Compound; Symmetry; Method; Remark; Result
ordered MgS0.25Te0.75; R3m; optPBE-vdW; -; hole eff. mass (directional harmonic avg.) 0.485 mₑ
Be3CdZn2S6; P3m1; r2SCAN meta-GGA; -; hole eff. mass (directional harmonic avg.) 0.685 mₑ
Li2BaCaSb2; P-3m1; r2SCAN+SOC; -; hole eff. mass (directional harmonic avg.) 0.185 mₑ
KRb2TlCl6; R-3; DFT (PBEsol); -; "hole eff. mass (directional harmonic avg.) 2.477 mₑ; Voigt–Reuss–Hill shear modulus 3.91 GPa; VRH-averaged elastic modulus E 10.78 GPa; polycrystalline Poisson's ratio ν (Hill average) 0.380; speed of sound (longitudinal, polycrystalline) 2.500 km s⁻¹"
BeHgZnTe3; Imm2; MS0; -; hole eff. mass (directional harmonic avg.) 0.188 mₑ
In3Ga2P4As; Imm2; r2SCAN meta-GGA; -; hole eff. mass (directional harmonic avg.) 0.175 mₑ
MgHgSn2As4; I-4; HSE06 hybrid DFT; -; "hole eff. mass (directional harmonic avg.) 0.094 mₑ; HgSnAs2–MgSnAs2 mixing energy (I-42d endmembers as reference) 0.770 meV per atom"
MgGeAs2O8; C2/m; MVS; doubtful; hole eff. mass (directional harmonic avg.) 2.019 mₑ
Li4OCl2; I4/mmm; r2SCAN+D3(BJ)-ATM; doubtful; hole eff. mass (directional harmonic avg.) 1.950 mₑ
Fr2Mn2Br5Cl; Amm2; r2SCAN meta-GGA; "not the ground state; doubtful"; hole eff. mass (directional harmonic avg.) 1.591 mₑ
Zn4SSeTe2; R3m; DFT-LDA; doubtful: the gap is so narrow that the bands may be inverted; hole eff. mass (directional harmonic avg.) 0.168 mₑ
vacancy-ordered double perovskite Cs2ZrBr6; Fm-3m; r2SCAN+rVV10; doubtful; hole eff. mass (directional harmonic avg.) 1.228 mₑ
Ag2HgGeSe4; I-4; r2SCAN meta-GGA; doubtful: the gap is so narrow that the bands may be inverted; hole eff. mass (directional harmonic avg.) 0.144 mₑ
Ca2Sn4SeS5; Cmmm; r2SCAN meta-GGA; -; "hole eff. mass (directional harmonic avg.) 0.110 mₑ; frequency of the highest optical mode at Γ in the computed cell 220.9 cm^-1"
Ca2AuN; R3m; DFT (PBEsol); doubtful: two programs disagree under PBEsol; hole eff. mass (directional harmonic avg.) 2.827 mₑ
MgZn2SeTe2; P3m1; DFT (PBEsol); -; "hole eff. mass (directional harmonic avg.) 0.243 mₑ; Voigt–Reuss–Hill shear modulus 19.26 GPa; VRH-averaged elastic modulus E 50.95 GPa; elastic constant C11 76.65 GPa; elastic constant C12 32.97 GPa"